Calculations on HNMe2 adsorbed on hydroxylated monoclinic ZrO2(-111), with 4.5 bridging OH per nm² (undissociated, 0.75 molecules/nm²) with r2SCAN+rVV10 yield a deformation energy of the surface of 0.17 eV, a deformation energy of the adsorbate of 0.03 eV, an interaction energy of the deformed adsorbate and surface of -1.57 eV and a nonlocal dispersion term of the adsorption energy of -0.33 eV.
Calculations on the loss of one H atom from adsorbed H$_2$O to the Mo(110) surface, leaving OH* and H*, at an oxygen precoverage of 15.2 atoms per nm² (1.12 nm² surface supercell) with optB88-vdW//rev-vdW-DF2 (remark: the same calculation in rev-vdW-DF2 missed its lab check on clean surfaces' barriers; the surface itself rearranges; the barrier may be too high, as the path starts above the reactants' lowest state; the layer rearranges into a higher form than its reference, and a lower one may exist) yield an activation barrier from the adsorbed reactant of 4.05 eV and a reverse activation barrier from the separately adsorbed products of 3.14 eV.
Calculations on the reaction Si-N + NH3 → Si-NH2 + H-N of one molecule with one Si-N bond in amorphous Si4O5N2 (mean over 3 typical bonds) with rev-vdW-DF2 on r2SCAN+rVV10 geometries (remark: barely checked against measurements; a learned potential made the glass; probably about 0.2 eV too low, to judge by coupled cluster on molecules; at some sites the attacked bond doesn't fully break; at some sites a higher saddle may lie on the way) yield a transition-state energy (relative to the free gas and the empty glass) of 2.21 eV.
Calculations on the gas-phase reaction Al(C2H5)3 → Al(C2H5)2 + C2H5 with r2SCAN+rVV10//PBE0-D3(BJ) (remark: not checked against measurements) yield a reaction enthalpy at 298 K of 290.9 kJ/mol.
Calculations on tetragonal (P42/nmc) Hf0.5Zr0.5O2 with Cd on 3.12% of the cation sites and compensating vacancies on 1.56% of the O sites (stress-free, one quasi-random Zr16Hf15CdO63 cell) with HSE06 (remark: not checked against measurements) yield a calculated band gap (counting any defect levels) of 5.2 eV.
With transition-state theory on optB88-vdW//r2SCAN+rVV10, we obtain for the reaction C6H6N* + H2O → aniline + OH* at a full inhibitor layer of aniline (bound by aniline → C6H6N* + ½ H2; 4.5 per nm²) on bare TiN(100) surface (cell footprint 1.78 nm², gas pressure set to 10 Pa) (remark: r2SCAN+rVV10 missed its lab check on layers' densities and losses) a Arrhenius activation energy of the reaction from the adsorbed state (250 °C) of 0.08 eV, a log10 of the rate constant of the reaction from the adsorbed state in s⁻¹ (250 °C) of 12.0, a log10 of the reverse rate constant in s⁻¹ (250 °C) of 10.5, a Arrhenius activation energy of desorption of the gaseous product (250 °C) of 1.71 eV, a log10 of the rate constant of desorption of the gaseous product in s⁻¹ (250 °C) of 2.2 and a log10 of the reaction probability per collision (250 °C) of -2.9.
Calculations on the aqueous-phase reaction between H$_2$O and SiH(OH)$_2$(OSiH$_3$) forming SiH$_3$(OH) and SiH(OH)$_3$ (solutes in molecular (undissociated) form, 1 M in pure water, implicit solvation only) with DLPNO-CCSD(T)/CBS//B3LYP-D4 plus ωB97M-V/SMD solvation (remark: checked against only a few measurements) yield a Gibbs energy of reaction at 25 °C of 6.7 kJ/mol.
Calculations on the reaction iPrOH → OiPr* + H* (by O-H scission, opening one of the surface's Si-O bonds; iPrOH = isopropanol) on amorphous SiO$_2$ film surface with an areal OH density of 4.1/nm² (1.45 nm² surface unit cell) with r2SCAN+rVV10 (remark: this method missed its lab check on barriers; a higher saddle may lie on the way; a lower path may exist; one patch of a glass that a learned potential made; the slab has a lower form) yield an activation barrier (from the adsorbed state) of 1.42 eV and a transition-state energy (relative to the separated reactants) of 0.33 eV.